According to PET-OMat-S (machine-learned potential), Pb$_3$Zn$_2$Se$_2$Te$_3$ [R3m, #160] has a heat of formation of -0.37 eV per atom.
According to MACE-MPA-0+D3(BJ) (machine-learned potential), C$_2$H$_6$Hg$_2$O$_6$S$_2$ [C2/c, #15] (at 4.5 gigapascals) (remark: without LO-TO splitting) has a highest optical phonon frequency at Γ of 3123 cm⁻¹.
According to r²SCAN+D3(BJ), C$_3$H$_{20}$Cl$_2$N$_2$O$_5$Pt [P$\bar{1}$, #2] (at 1.5 gigapascals) has a min. optical phonon freq. at Γ (imag. as negative) of -111.0 cm⁻¹.
According to GGA-PBEsol, corundum-type vanadium sesquioxide [R$\bar{3}$c, #167] (remark: doubtful) has a refractive index at a wavelength of 193 nm of 2.356.
According to PBE+U, CsMn2F5 [Imma] has a heat of formation of -2.90 eV per atom.
According to HSE06+D3(BJ), C$_3$H$_6$N$_{10}$O$_3$ [P1, #1] (at 2 gigapascals) (remark: doubtful) has a conduction-band effective mass of 4.98 m₀.
At the rVV10 level, C$_{12}$H$_{14}$N$_4$O$_6$Hg [P$\bar{1}$, #2] (constrained to the C$_{12}$H$_{14}$N$_4$O$_6$Zn lattice) (remark: doubtful) shows a directionally averaged hole effective mass (harmonic mean) of 3.595 m₀.
According to GGA-PBEsol, V$_4$GaB [P4/mcc, #124] has an average volume per atom of 12.1 A^3/atom.
At the GGA-PBEsol level, γ-lanthanum shows a D(E) averaged from about 0.2 eV below to about 0.2 eV above E$_F$ of 2.806 states/eV per atom and a Fermi-surface average of v$_F$ of 3.171 10⁵ m/s.
At the GGA-PBEsol level, InGaTe$_2$ [I4cm, #108] shows a computed electronic band gap of 0.00 eV.
According to HSE, VPd5Te [P4/mmm] has a computed electronic band gap of 0.00 eV.
According to r²SCAN, CaZn5O6 [P3m1] has a theoretical density of 5.031 g/cm³, a mean nearest-neighbour distance of 1.989 Å, an a-axis lattice constant of 3.317 Å, a c-axis lattice parameter of 16.04 Å and an average of the 4 shortest interatomic distances from the Ca site of 2.169 Å.
At the r²SCAN+rVV10 level, Ta$_2$CoZn [P4/mmm, #123] shows a D(E) averaged from about 0.2 eV below to about 0.2 eV above E$_F$ of 0.729 states/eV per atom and a Fermi-surface average of v$_F$ of 3.492 10⁵ m/s.
At the SG4 level, Ba3Sn5 [Cmcm] (+2% biaxial strain in the (001) plane) shows a strain energy per atom of 5.619 meV/atom and an avg. in-plane stress (+ = tension) of 1.359 GPa.
At the GGA-PBEsol level, Ti$_3$Mo$_5$ [P4/mmm, #123] (remark: without LO-TO splitting) shows a highest optical phonon frequency at Γ of 277 cm⁻¹.
According to SCAN+rVV10, Sc$_3$UCo$_6$Ge$_2$ [P3m1, #156] has a D(E) averaged from about 0.4 eV below to about 0.4 eV above E$_F$ of 0.962 states/eV per atom.
At the PET-OMat-S (machine-learned potential) level, CrCoFe$_6$ [I4/mmm, #139] shows a heat of formation of 0.01 eV per atom.
At the r²SCAN level, Y$_3$MoO$_6$ [R$\bar{3}$, #148] (+1% equibiaxial strain in (10$\bar{1}$0)) (remark: doubtful: a missing or small moment may come from starting with too little spin, or none) shows a computed electronic band gap of 0.00 eV.
At the HSE level, ThSF2 [Pmmn] shows a computed electronic band gap of 4.11 eV.
According to TASK, CaH$_2$S$_2$ [P$\bar{3}$m1, #164] (constrained to the SrH$_2$S$_2$ lattice) has a computed electronic band gap of 5.23 eV.
According to PBEsol+U, MnHgBr$_2$ [C2/m, #12] (constrained to the MnHgCl$_2$ lattice) has a magnetic moment per atom of 0.00 μB/atom.
According to RPA@r²SCAN, nickel carbide [P6$_3$22, #182] has a heat of formation of 0.13 eV per atom. Measurements on Ni3C (R-3c) find a formation enthalpy of 9.2 kcal/mol, or 0.0997 eV/atom (298 K).
At the DD-RSH-CAM level, Ni2FeTaO6 [R3] shows a magnetic moment per atom of 0.50 μB/atom.
According to r²SCAN, Ni$_2$AgS$_4$ [P2/m, #10] (-1.6% equibiaxial strain in (001)) has an a-axis lattice constant of 5.900 Å, a length of lattice vector b of 6.847 Å, a c-axis lattice parameter of 6.490 Å, a theoretical density of 4.989 g/cm³, a mean nearest-neighbour distance of 2.264 Å and a shortest Ag nearest-neighbour distance of 2.459 Å.
According to PET-OMat-S (machine-learned potential), Ti$_2$Fe$_2$Rh$_2$GaAl [P$\bar{4}$m2, #115] has an arithmetic mean of the Voigt and Reuss shear moduli of 105.5 GPa, a Hill-averaged Young's modulus of 266.7 GPa, a stiffness matrix element C11 of 328.1 GPa, a stiffness matrix element C12 of 119.4 GPa, a stiffness matrix element C13 of 116.8 GPa and a stiffness matrix element C33 of 330.6 GPa.
According to r²SCAN+rVV10, Y2Co5P2 [P4/mmm] has a magnetic moment per atom of 0.14 μB/atom.
According to MS-B86bl, MgZrPdZn [F$\bar{4}$3m, #216] has a D(E) averaged from about 0.2 eV below to about 0.2 eV above E$_F$ of 0.503 states/eV per atom and a Fermi-surface average of v$_F$ of 4.095 10⁵ m/s.
At the r²SCAN-L level, MgLi$_2$SiS$_4$ [I$\bar{4}$2m, #121] (constrained to the MgLi$_2$SiSe$_4$ lattice) shows a computed smallest direct gap of 3.183 eV.
According to GGA-PBEsol, Ni2Ge [P4/nmm] (+1% biaxial strain in the (001) plane) has a computed electronic band gap of 0.00 eV.
At the GGA-PBEsol level, V$_3$Te [I$\bar{4}$2m, #121] shows a heat of formation of 0.02 eV per atom.
At the HSE level, Ti$_2$TaNbRu$_2$Al$_{10}$ [I4/mmm, #139] shows an average volume per atom of 15.3 A^3/atom.
According to MACE-MPA-0 (machine-learned potential), WMo$_7$ [Fm$\bar{3}$m, #225] has an average volume per atom of 16.4 A^3/atom.